{"formula": "tantalum niobium arsenide TaNbAs₂", "sg": "Imm2, #44", "xc": "r²SCAN", "formation energy [eV/atom]": -0.72}
{"formula": "Fe-Co-Ni compound Fe₂CoNi", "sg": "Amm2, #38", "xc": "MACE-MPA-0 (machine-learned potential)", "remark": "doubtful: it relaxed to a cell whose proportions differ from the given one's by over 8%", "formation energy [eV/atom]": 0.00}
{"formula": "KAg2SbS4", "sg": "I-42m", "xc": "GGA-PBE", "formation energy [eV/atom]": -0.38}
{"formula": "Sn5SSe9", "sg": "P3m1", "xc": "PET-OMAD-S (machine-learned potential)", "remark": "doubtful: it includes the strain energy of another functional's geometry", "formation energy [eV/atom]": -0.35}
{"formula": "IrNi3Ge2Si2", "sg": "Pm", "xc": "revPBE", "formation energy [eV/atom]": -0.42}
{"formula": "hafnium niobium carbide HfNbC₂", "sg": "P4/mmm, #123", "xc": "PET-OMAD-S (machine-learned potential)", "formation energy [eV/atom]": -0.85}
{"formula": "cesium indium chloride CsInCl₃", "sg": "P6₃/mmc, #194", "xc": "r²SCAN", "remark": "doubtful: it includes the strain energy of another functional's geometry", "formation energy [eV/atom]": -1.54}
{"formula": "ZnSnO2", "sg": "P4mm", "xc": "r²SCAN+rVV10", "remark": "doubtful: it includes the strain energy of another functional's geometry", "formation energy [eV/atom]": -1.30}